Q: What does PET-OMat-S (machine-learned potential) give for BaNiZnAl$_2$ (I4mm, #107)?
A: The volume is 21 Å³ per atom.

Q: What does GFN1-xTB (tight binding) give for Ga3AlP2As2 (R3m) (+1% biaxial strain in the (11-20) plane)?
A: The energy relative to the unstrained cell is 1.813 meV/atom and the mean in-plane stress, positive in tension is 1.262 GPa.

Q: What does r²SCAN give for BaCaPdGa (R3m, #160)?
A: The phonon-limited resistivity at 300 K is 72 μΩ cm.

Task: estimate the M06-HF result for Be$_2$Hg$_4$TeSe$_5$ (Cm, #8).
Answer: calculated band gap 5.8 eV

Task: estimate the GFN1-xTB (tight binding) result for AgBrCl (P2$_1$/m, #11) (+1% uniaxial strain along [010]) (remark: doubtful: it relaxed to a cell whose proportions differ from the given one's by over 8%).
Answer: volume 26 Å³ per atom

Q: What does evGW0@r²SCAN give for In$_4$AlAs$_5$ (I-4, #82) (on the lattice of In4AlP5)?
A: The calculated band gap is 1.5 eV.

Task: estimate the HSE06+D3(BJ) result for HfSnPtSe$_6$ (R3, #146).
Answer: lowest optical phonon at the zone centre (negative if imaginary) 23.14 cm⁻¹

Task: estimate the MACE-MPA-0 (machine-learned potential) result for MgPb2SnTe4 (C2/m) (at 3 GPa) (remark: without LO-TO splitting).
Answer: highest zone-center phonon 192 cm⁻¹

Q: What does GGA-PBEsol give for Pd$_3$PtAg$_2$S$_6$ (P-3m1, #164) (at 4 GPa)?
A: The lowest optical phonon at the zone centre (negative if imaginary) is 69.64 cm⁻¹.

Q: What does evGW0@r²SCAN give for In$_4$AlAs$_4$Sb (R3m, #160) (+1.5% shear strain between [1-100] and [11-20]) (remark: doubtful: the result may have an error that comes from the set-up or the analysis)?
A: The calculated smallest direct gap is 0.527 eV.

Q: What does GGA-PBEsol give for Cs$_4$TlI$_4$Cl (I4, #79) (+1.6% uniaxial strain along [100])?
A: The volume is 51 Å³ per atom.

Task: estimate the GGA-PBEsol result for Cd$_4$HgZnSe$_6$ (P3m1, #156).
Answer: elastic constant C44 13.38 GPa, Poisson's ratio (Hill average) 0.365, longitudinal speed of sound in a polycrystal 3.498 km/s, transverse speed of sound in a polycrystal 1.612 km/s and elastic Debye temperature 179.6 K